DFT results

scandium rhodium gallium germanide Sc₃RhGa₃Ge₂ (space group P6̄2m); r²SCAN; absorption of a small sphere in water (400 to 700 nm): 9.3 μm²/μm³; absorption of a small sphere in water (700 to 1350 nm): 3.4 μm²/μm³
Ni4Pt (space group Imma); r²SCAN; states at the Fermi level: 1.13 per eV per atom
gallium hafnium telluride GaHf₂Te₄ (space group C2/m); r²SCAN+rVV10; interband ε2 (3 eV): 7.2; interband ε2 (5 eV): 12
NH₄PO₂F₂ (space group Pnma); r²SCAN+rVV10 shifted to the HSE06 gap; onset of direct absorption at 1 per μm: 7.82 eV; calculated onset above band gap: 0.41 eV; onset of direct absorption at 10 per μm: 9.29 eV; direct absorption at 589 nm: 0.00 per μm; efficiency of an ideal solar cell 0.5 μm thick by direct absorption: 0.0 %
SrLaS₂F (space group P4/nmm); r²SCAN; field gradient Vzz (Sr): 3.63 ×10²¹ V/m²; field gradient's asymmetry (Sr): 0.00; quadrupole coupling size (Sr): 26.8 MHz; highest NQR line (Sr): 4.46 MHz; field gradient Vzz (La): -9.45 ×10²¹ V/m²; field gradient's asymmetry (La): 0.00
rubidium strontium uranium oxide Rb₂SrU₂O₇ (space group I4/mmm); r²SCAN+U; energy above hull: 15 meV/atom; density: 6.54 g/cm³
lithium copper iron oxide Li₃Cu₂FeO₆ (space group C2/m); r²SCAN+U; energy above hull: 18 meV/atom; density: 4.73 g/cm³
ordered Hf₀.₅Ti₂.₅Ru₂ (space group P4/mmm); r²SCAN; mean Bader basin volume (Hf): 21.9 Å³; mean Bader basin volume (Ti): 10.1 Å³; mean Bader basin volume (Ru): 20.3 Å³
C5H5Ag2Cl2NS (space group P21/c); r²SCAN+rVV10; gap slope with pressure: -58.9 meV/GPa; calculated gap slope with log volume: 1.35 eV; calculated least direct gap slope with log volume: 1.49 eV; hydrostatic bulk modulus: 22.9 GPa
silver tin telluride Ag₂SnTe₂ (space group Pm); r²SCAN + SOC; r2SCAN gap with the coupling: 0.25 eV
BaAgCdCl6 (space group C2); r²SCAN+rVV10; electrons per atom (filled shells, Ag 4d): 9.5; band centre from the valence band top (filled shells, Ag 4d): -3.08 eV; electrons per atom (filled shells, Ba 5p): 6.0; band centre from the valence band top (filled shells, Ba 5p): -11.32 eV; electrons per atom (filled shells, Cd 4d): 10; band centre from the valence band top (filled shells, Cd 4d): -6.97 eV
Sc-In-Sn compound Sc₆InSn (space group P4/mmm); r²SCAN; net moment: 0.57 μB per atom
Mn-Pt-Cu compound MnPt₁₂Cu₃ (space group P4/mmm); r²SCAN; mean Bader basin volume (Mn): 9.4 Å³; mean Bader basin volume (Pt): 16.2 Å³; mean Bader basin volume (Cu): 9.9 Å³
AsOCl (arsenic oxychloride) (space group P2₁/c); r²SCAN+rVV10; energy of formation: -1.13 eV per atom
Sc-Ir-Al compound Sc₄IrAl₃ (space group Pmmm); r²SCAN; mean Bader charge (Sc): 1.40 e; mean Bader charge (Ir): -2.48 e; mean Bader charge (Al): -1.04 e
Ni-Ga-Al compound Ni₃GaAl₂ (space group P4/mmm); r²SCAN; bulk modulus: 178 GPa